G0W0 from r2SCAN + r2SCAN+rVV10 relaxation energies gives tungsten in an interstitial position in ordered GeSe0.75S0.25 (P-1, #2) (an ordered alloy) (remark: a lower state may be missing; spin-orbit coupling matters here, and is left out; less sure for a partly filled d or f shell; not converged with the cell's size; not checked against measurements) a (2-/0) charge transition level above the VBM of 1.15 eV.
PBE0-D3(BJ)/SMD//B3LYP-D4 gives the aqueous cleavage of the Si-Br bond of Si(SiH3)3-Br (a cluster model of silicon after a halogen's etch) by HO2⁻ (keeping its O-O bond) (3 further explicit waters, etchant at 1 mol/L, associative path) (remark: this method missed its lab check; rough, as its top isn't a saddle) a Gibbs free energy barrier at 25 °C (largest rise from the reactants or any preceding minimum) of 25.3 kJ mol⁻¹ and a log₁₀(k_TST/s⁻¹) per bond (25 °C, [etchant] = 1 M) of 8.4.